DFT results

## AgAl3 in I4/mmm
DFT-PBEsol results
atomic volume: 16.4 Å^3/atom